{"compound": "Cd1 Cs4 Mg1 Si2", "space_group": "#12", "method": "PBEsol", "softest optical mode frequency at q = 0 (negative if unstable) [cm^-1]": 35.98}